DFT results

compound & system & theory & remark & ionisation energy [eV] \\
\hline
SnO & nanosheet & WC & doubtful: it relaxed to a cell whose proportions differ from the given one's by over 8% & 5.3 \\